Formula  Case  Functional  Remark  Initial-state Ga 1s binding-energy shift (relative to its element's mean in the defect-free film) [eV]  Initial-state Ga 1s binding-energy shift (relative to the same atom without the defect) [eV]
amorphous In-Ga oxide (In:Ga = 1:2)  Ga atom (bonded to 5 O; 3.85 Å from the defect) at an O vacancy (charge +2; the missing O was bonded to 2 In and 1 Ga; nearest metals Ga at 2.1 Å, In at 2.2 Å, In at 2.4 Å, Ga at 2.9 Å and Ga at 3.4 Å)  r²SCAN  not checked against measurements; a learned potential made the glass; without the cell's charged background, about 0.2 eV higher per unit of positive charge; with the core hole its sign may differ  -0.07  0.09
amorphous Ga-Zn-O with Ga:Zn = 5:1  Ga atom (bonded to 5 O; to 4 O without the defect; 1.83 Å from the defect) at an O vacancy with one H 3.9 Å away (charge +1; as H on metal; the missing O was bonded to 3 Ga; the metals nearest to the vacant site are Ga at 1.8 Å, Ga at 2.1 Å, Ga at 2.4 Å, Ga at 2.9 Å and Ga at 3.2 Å)  r²SCAN  not checked against measurements; a learned potential made the glass; without the cell's charged background, about 0.2 eV higher per unit of positive charge; with the core hole its sign may differ  0.27  0.23
amorphous In-Ga-O with In:Ga = 2:1  Ga atom (neighbours O at 1.83, 1.85 and 1.90 Å; H at 1.58 Å; nearest metal Ga at 3.01 Å; 1.58 Å from the defect) at an O vacancy holding two H (charge 0; as two H on metals; the missing O was bonded to 2 In and 2 Ga; nearest metals Ga at 2.0 Å, Ga at 2.0 Å, In at 2.6 Å, In at 2.6 Å and Ga at 3.5 Å)  r²SCAN  not checked against measurements; a learned potential made the glass; with the core hole its sign may differ  0.33  -0.17
amorphous Ga2O3  Ga atom (bonded to 4 O; to 5 O without the defect; 3.86 Å from the defect) at an O vacancy holding two H (charge +2; as one H on metal and a hydroxyl; the missing O was bonded to 3 Ga; nearest metals Ga at 1.9 Å, Ga at 2.3 Å, Ga at 2.5 Å, Ga at 2.7 Å and Ga at 2.9 Å)  r²SCAN  not checked against measurements; a learned potential made the glass; without the cell's charged background, about 0.2 eV higher per unit of positive charge; with the core hole its sign may differ  0.46  0.35